MoF6 adsorbed on a full inhibitor layer of butanethiol (bound by BuSH → C4H9S* + ½ H2; 6.1 per nm²), less one molecule per cell, on bare tungsten(110) (in-plane cell area 1.48 nm², pressure of the gas 10 Pa) was studied in transition-state theory on r2SCAN+rVV10 (remark: not checked against measurements; the inhibitors move aside, over an unknown barrier; the reference layer relaxed to a lower form; with estimated vibrations), where its log₁₀ of the equilibrium fractional surface coverage of the undissociated molecule at 400 °C, reactions excluded equals 0.0.

Within transition-state theory on r2SCAN+rVV10, bis(hexafluoroacetylacetonato)copper adsorbed on a full inhibitor layer of butanethiol (bound by BuSH → C4H9S* + ½ H2; 6.1 per nm²) on bare copper(111) (in-plane cell area 1.48 nm², pressure of the gas 10 Pa) (remark: not checked against measurements; with estimated vibrations) is found to have a log₁₀ of the equilibrium fractional surface coverage of the undissociated molecule at 250 °C, reactions excluded of -5.8.

Tricarbonyl(trimethylenemethane)ruthenium adsorbed on a full inhibitor layer of pentanenitrile (bound by BuCN → C5H8N* + ½ H2; 2.8 per nm²), less one molecule per cell, on bare (100) face of TiN (in-plane cell area 1.78 nm², pressure of the gas 10 Pa) was studied in transition-state theory on r2SCAN+rVV10 (remark: not checked against measurements; with estimated vibrations), where its log₁₀ of the equilibrium fractional surface coverage of the undissociated molecule at 250 °C, reactions excluded equals -2.0.

Within transition-state theory on rev-vdW-DF2//r2SCAN+rVV10, H2 adsorbed on a full inhibitor layer of butanoic acid (bound by nPrCOOH + OH* → C4H7O2* + H2O; 3.4 per nm²) on non-crystalline SiO₂ with 4.1 surface OH groups per square nanometer (in-plane cell area 1.45 nm², pressure of the gas 10 Pa) (remark: r2SCAN+rVV10 missed its lab check on layers' densities and losses; one patch of a glass that a learned potential made; the slab has a lower form) is found to have a log₁₀ of the equilibrium fractional surface coverage of the undissociated molecule at 250 °C, reactions excluded of -7.3.

Within transition-state theory on optB88-vdW//r2SCAN+rVV10, H2 adsorbed on amorphous HfO₂ with 6.7 OH/nm² after Mo(cht)(CO)₃ → Mo(cht)(CO)₂* + CO (in-plane cell area 1.19 nm², pressure of the gas 10 Pa) (remark: not checked against measurements; one patch of a glass that a learned potential made; the precursor's own reaction is doubtful; the reference surface relaxed to a lower form) is found to have a log₁₀ of the equilibrium fractional surface coverage of the undissociated molecule at 250 °C, reactions excluded of -7.7.

Tetrakis(dimethylamido)hafnium adsorbed on a full inhibitor layer of 1-octanethiol (bound by OctSH → C8H17S* + ½ H2; 5.7 per nm²) on bare Ru(0001) (1.57 nm² cell, gas at 10 Pa) was studied in transition-state theory on rev-vdW-DF2//r2SCAN+rVV10 (remark: not checked against measurements; with estimated vibrations), where its log₁₀ of the equilibrium fractional surface coverage of the undissociated molecule at 250 °C, reactions excluded equals -11.8.

Tetrakis(tert-butoxo)hafnium adsorbed on amorphous Al2O3 with 7.2 F per nm² (2.22 nm² cell, gas at 10 Pa) was studied in transition-state theory on optB88-vdW//r2SCAN+rVV10 (remark: not checked against measurements; includes a rearrangement of the surface; one patch of a glass that a learned potential made; the slab has a lower form), where its log₁₀ of the equilibrium fractional surface coverage of the undissociated molecule at 250 °C, reactions excluded equals 0.0.